DFT results

revTPSS run on InAl5As6 [No. 115], substitutional C impurity at the As site (site 2 of 3), substituted fraction x = 1/12 (remark: doubtful) finished: total magnetization of the cell = 0.251 μ_B, highest spin moment of any atom = 0.042 μ_B